DFT results

Crystal, Case, Functional, Remark, Result
electron-impact ion-pair formation from gas-phase NbF2Cl giving NbF2⁺ and Cl⁻, -, B2GP-PLYP-D3(BJ)//ωB97X-D3(BJ), not checked against measurements, 0 K thermochemical limit for the reaction 8.95 eV
"AlN(10-10), with one NH2 on each top Al and one H on each top N", "reaction N-AlMe(OiPr)* + N → N-AlMe(OCMe2)* + NH (hydrogen abstraction by a radical; following N-H* + AlMe2(OiPr) → N-AlMe(OiPr)* + CH4; the grafted Al is bonded to one N and one NH2 of the surface), 0.93 nm² cell", r²SCAN+rVV10, not checked against measurements; no other adsorption site was searched, adsorption energy E_ads of the reactant (negative = exothermic) -0.11 eV